crystal & symmetry & case & method & result \\
\hline
BaKSb(1 1 0) surface & F$\bar{4}$3m & 14.4 Å film & LAK & theoretical band gap 1.0 eV \\
Cs$_{2}$PbSe$_{6}$Sn & P1 & - & MGGAC & hole mass (harmonic mean over directions) 1.918 m_e \\
PdSbF6 & Fm-3m & neutral Pd vacancy, 32-atom cell, from the pure elements & r2SCAN+SOC & defect formation energy -1.1 eV \\
orthorhombic Sr2Ca2SiGe & Imma & - & PBEsol & energy of formation -0.5 eV per atom \\